Task: estimate the r2SCAN+rVV10 result for the band of the C-H stretch of CH2 bonded to C and N (the lower in wavenumber of 2 such; one mode per cell) at the reacting site after the step O-H* + Hf(NEtMe)4 → O-Hf(NEtMe)3* + HNEtMe on Si(100)-(2×1), with one OH and one H on each dimer, and every OH on the same side of the row (1.2 nm² cell) (remark: the product may have lower forms).
Answer: ν̃_harm 2933 cm^-1, anharmonic frequency (Morse estimate) 2795 cm^-1 and harmonic frequency with H replaced by D 2139 cm^-1

Task: estimate the r2SCAN+rVV10 result for the band of the bend of CH bonded to two C and Hf (the 6th highest in wavenumber of 6 such; 3 modes per cell) at the reacting site after the step O-H* + HfCp(NMe2)3 → O-Hf(C5H5)(NMe2)2* + HNMe2 on alpha-cristobalite SiO2 (101) surface carrying 4.9 × 10¹⁴ single silanols/cm² (in-plane cell area of 1.6 nm²) (remark: such values missed their lab check in r2SCAN+rVV10; the product may have lower forms).
Answer: intensity-weighted band centre (harmonic) 818 cm^-1 and harmonic frequency with H replaced by D 635 cm^-1